Computed values

Q: What does DFT (r2SCAN) give for HfSi2 (P4/nmm)?
A: The formation energy is -0.23 eV atom⁻¹.

Task: estimate the DFT (r2SCAN) result for Rb4Hf2B7N7F12 (P1).
Answer: formation energy -2.65 eV atom⁻¹

Task: estimate the DFT (r2SCAN) result for Gd25Rh53 (P-6m2).
Answer: formation energy -0.70 eV atom⁻¹

Task: estimate the DFT (r2SCAN) result for Ta7PtB8 (Pmmm).
Answer: formation energy -0.83 eV atom⁻¹

Task: estimate the DFT (r2SCAN) result for Hf5CuAu3 (I4mm).
Answer: formation energy -0.38 eV atom⁻¹

Task: estimate the DFT (r2SCAN) result for Mo5Sb2P4 (P-6m2).
Answer: formation energy -0.47 eV atom⁻¹

Q: What does DFT (r2SCAN) give for Sr4La12Ni16Sn29Sb3 (Cmm2)?
A: The formation energy is -0.67 eV atom⁻¹.

Q: What does r²SCAN+rVV10 give for GaTi2VO8 (Pc)?
A: The formation energy is -2.86 eV atom⁻¹.

Q: What does r²SCAN+rVV10 give for RaAc7Sb5Te2Se (P4/mmm)?
A: The formation energy is -1.67 eV atom⁻¹.

Task: estimate the r²SCAN+rVV10 result for Cs2MgP2S6 (P21/c).
Answer: formation energy -1.10 eV atom⁻¹

Task: estimate the DFT (r2SCAN) result for Mg13Al16 (I-43m).
Answer: formation energy 0.03 eV atom⁻¹

Task: estimate the r²SCAN+rVV10 result for KAuF6 (R-3).
Answer: formation energy -1.73 eV atom⁻¹

Q: What does DFT (r2SCAN) give for ordered Hf0.5Zr1.5Fe3Al (R3m)?
A: The formation energy is -0.30 eV atom⁻¹.

Q: What does DFT (r2SCAN) give for FeCo4Pt4 (C2/m)?
A: The formation energy is -0.12 eV atom⁻¹.

Q: What does DFT (r2SCAN) give for UReB4 (P-6)?
A: The formation energy is -0.43 eV atom⁻¹.

Task: estimate the DFT (r2SCAN) result for SrB2O4 (Pbcn).
Answer: formation energy -2.92 eV atom⁻¹

Task: estimate the DFT (r2SCAN) result for TaWPt2 (P4/mmm).
Answer: formation energy -0.45 eV atom⁻¹

Task: estimate the DFT (r2SCAN) result for Nd2AlN3 (C2/c).
Answer: formation energy -1.56 eV atom⁻¹

Q: What does hybrid DFT (HSE06) give for LaV15F48 (R-3)?
A: The formation energy is -3.42 eV atom⁻¹.

Task: estimate the r²SCAN+rVV10 result for Rh7Ga2As3 (R-3m).
Answer: formation energy -0.50 eV atom⁻¹

Q: What does vdW-DF3-opt2 give for KSr(NH)(NH2) (P21/m)?
A: The formation energy is -0.53 eV atom⁻¹.

Q: What does DFT (r2SCAN) give for ZrGa2 (I41/amd)?
A: The formation energy is -0.61 eV atom⁻¹.

Q: What does r²SCAN+rVV10 give for NaReN2 (P63/mmc)?
A: The formation energy is -0.56 eV atom⁻¹.

Task: estimate the DFT (r2SCAN) result for MgRuSn (Cmcm).
Answer: formation energy -0.16 eV atom⁻¹

Q: What does DFT (r2SCAN) give for CeUSb2 (Fd-3m)?
A: The formation energy is -1.06 eV atom⁻¹.

Task: estimate the r²SCAN+rVV10 result for Ba2SnS4 (P21/c).
Answer: formation energy -1.71 eV atom⁻¹

Q: What does DFT (r2SCAN) give for Ni3Al2Ge (P-3m1)?
A: The formation energy is -0.47 eV atom⁻¹.

Q: What does r²SCAN+rVV10 give for BiSbTe3 (P2/m)?
A: The formation energy is -0.20 eV atom⁻¹.

Task: estimate the DFT (r2SCAN) result for Zr4Tl4C3 (R-3m).
Answer: formation energy -0.61 eV atom⁻¹

Q: What does DFT (r2SCAN) give for CuZn10Ga3Al4V6N24 (P1)?
A: The formation energy is -0.76 eV atom⁻¹.

Task: estimate the DFT (r2SCAN) result for Co2Te3O12 (Cmm2).
Answer: formation energy -0.95 eV atom⁻¹

Task: estimate the DFT (r2SCAN) result for HfB4O8 (C2/c).
Answer: formation energy -2.80 eV atom⁻¹